Computed values

| crystal | symmetry | system | theory | remark | surface energy [J/m2] | measured |
|---|---|---|---|---|---|---|
| Pd3CuGa2 | P4/mmm | (110) slab, 6.6-Å-thick slab | HSE | doubtful: it includes the strain energy of another functional's geometry | 0.99 | - |
| La2PtSe | P6_3/mmc | (11-20) slab, 8.2-Å-thick slab | GGA-PBEsol | - | 0.93 | - |
| Ru2GeSi | Fm-3m | (110) slab, 8.4-Å-thick slab | PET-OMat-S (machine-learned potential) | - | 1.33 | - |
| Sc6Sb5Se | C2/m | (010) surface, 18.3 Å film | SOGGA | doubtful: it includes the strain energy of another functional's geometry | 1.22 | - |
| PtSnTe | Pca2_1 | (100) slab, 6.5-Å-thick slab | PET-OMAD-S (machine-learned potential) | - | 0.79 | - |
| Sc5Pd4Zn | P4/mmm | (110) slab, 4.6-Å-thick slab | optPBE-vdW | doubtful: it includes the strain energy of another functional's geometry | 1.28 | - |
| TiNbAlN | P-6m2 | (11-20) slab, 7.5-Å-thick slab | r2SCAN+SOC | - | 2.34 | - |
| Sc2SbTe | R3m | (11-20) slab, 8.1-Å-thick slab | PET-OMat-S (machine-learned potential) | - | 0.73 | - |
| rock-salt TaC | Fm-3m | (001) surface, 4.4 Å film | LDA | doubtful: it includes the strain energy of another functional's geometry | 2.19 | TaC (phase not stated): mean surface energy = 1.29 J/m² (1373 K) |
| CaAl2Se4 | I422 | (100) slab, 3.7-Å-thick slab | r²SCAN | - | 0.22 | - |
| La3Pd2Si2N3 | I4/mmm | (100) slab, 5.8-Å-thick slab | PET-OMAD-S (machine-learned potential) | - | 1.17 | - |
| FeCoNi4 | Pmm2 | (110) surface, 6.0 Å film | PET-OMat-S (machine-learned potential) | - | 2.07 | - |
| TaNiGe | Pnma | (010) slab, 7.5-Å-thick slab | HSE | doubtful: it includes the strain energy of another functional's geometry | 2.55 | - |
| Pd3Se2 | Cmcm | (100) slab, 5.4-Å-thick slab | r²SCAN | - | 0.60 | - |
| ULa2O6 | P-3m1 | (11-20) surface, 7.8 Å film | GGA-PBEsol | - | 0.95 | - |
| Au2GaSn2 | Cmc2_1 | (110) slab, 8.1-Å-thick slab | GGA-PBEsol | - | 0.58 | - |
| Ta3Mo | P21/m | (010) surface, 4.6 Å film | r2SCAN+D3(BJ)+SOC | doubtful: it includes the strain energy of another functional's geometry | 3.15 | - |
| Sc2TiRh3 | P4/mmm | (101) surface, 11.9 Å film | MACE-MPA-0 (machine-learned potential) | - | 1.84 | - |
| YNi4GaAl2 | R-3m | (10-10) slab, 5.8-Å-thick slab | LDA | doubtful: it includes the strain energy of another functional's geometry | 2.12 | - |
| RuCuAl3 | I4mm | (110) surface, 4.4 Å film | LDA | doubtful: it includes the strain energy of another functional's geometry | 1.79 | - |
| Zr3CoNi2Al3 | P-62m | (10-10) slab, 5.9-Å-thick slab | LDA | doubtful: it includes the strain energy of another functional's geometry | 2.35 | - |
| SrCa2Te3 | Immm | (010) slab, 16.1-Å-thick slab | GGA-PBEsol | - | 0.33 | - |
| CoAs2O6 | P-31m | (11-20) slab, 7.2-Å-thick slab | PET-OMat-S (machine-learned potential) | not the ground state | 1.08 | - |
| Mg3Sc3Pd2Au | P-62m | (10-10) slab, 18.7-Å-thick slab | LDA | doubtful: it includes the strain energy of another functional's geometry | 1.31 | - |
| TaNb2Mo3 | Cmmm | (010) slab, 9.2-Å-thick slab | PET-OMat-S (machine-learned potential) | - | 2.41 | - |
| PtCu2 | P-3m1 | (10-10) slab, 9.2-Å-thick slab | TM | doubtful: it includes the strain energy of another functional's geometry | 2.25 | - |
| Ca2RuSi2 | C2/m | (010) slab, 8.5-Å-thick slab | r²SCAN | - | 1.29 | - |
| YAuSi | P6_3mc | (11-20) slab, 10.6-Å-thick slab | GGA-PBEsol | - | 1.55 | - |
| Y4HfN5 | I4/m | (110) slab, 21.3-Å-thick slab | GGA-PBEsol | - | 1.84 | - |
| PtNi2Sn4 | R-3m | (10-11) slab, 10.7-Å-thick slab | GGA-PBEsol | - | 1.05 | - |
| Mg2NiAg | P4/mmm | (110) slab, 19.5-Å-thick slab | HSE | doubtful: it includes the strain energy of another functional's geometry | 1.03 | - |
| Ga2SSe2 | Cm | (010) surface, 9.4 Å film | LDA | doubtful: it includes the strain energy of another functional's geometry | 0.55 | - |